CdGexSi1−xAs2 (x = 0.625) in I-42d, tetragonal, random substitutional alloy by HSE -> computed bowing parameter b of the energy gap 0.13 eV